PBEsol ΔSCF on r2SCAN+rVV10 geometries predicts that a surface Ga atom (bonded to 3 O, and to C of the adsorbate; 1.8 Å below the adsorbate-free surface's top heavy atom) beside intact adsorbed CO on bare amorphous InGaZnO4 (coverage 0.86 per nm²) (remark: its lab check passed, but had no case like this; one small patch, and a learned potential made the glass; its calibration, in a metal, may not carry over; a bond of the surface opens) has a Ga 2p3/2 binding energy (referenced to the vacuum level of the adsorbate-free surface, calibrated to one measured line) of 1122.70 eV.